DFT results

* RbNaGe2H6 (space group Pm), on the lattice of KNaGe2H6: DFT-r2SCAN static dielectric constant κ 8.0
* MgAl2O4 spinel (space group Fd-3m), +2% uniaxial strain along [110]: DFT-PBEsol static dielectric constant κ 8.5; vs observed: unstrained MgAl2O4 (spinel, Fd-3m): static permittivity = 8.3 (single crystal, 298 K)
* Ca₄NSbTe (space group Cmcm): DFT-PBEsol (remark: doubtful) static dielectric constant κ 19.3
* CaBi₂S₂O₂ (space group Cm): DFT-PBEsol (remark: doubtful) static dielectric constant κ 28.2
* RbScO₂ (space group P6₃/mmc), uniaxial strain ε = -1% along [1-100]: DFT-r2SCAN static dielectric constant κ 16.3
* In₂LuAlS₆ (space group R3), at the lattice parameters of Y₂LuAlS₆: DFT-PBEsol static dielectric constant κ 21.4
* IrPSe (space group Pmn2₁): DFT-PBEsol static dielectric constant κ 19.9
* B₁₂AsP (space group R3m): DFT-PBEsol static dielectric constant κ 8.0
* barium fluorogermanate (space group R-3): DFT-PBEsol static dielectric constant κ 7.1
* SnHfSiGeO7 (space group P1), -3.6% uniaxial strain along [001]: DFT-PBEsol static dielectric constant κ 20.2
* strontium silicofluoride (space group R-3), at the lattice parameters of CaSiF₆: DFT-r2SCAN static dielectric constant κ 5.4
* Al₂Se₅ (space group I4/m), biaxially strained by -0.5% in the (001) plane: PBEsol+D3(BJ)-ATM static dielectric constant κ 20.3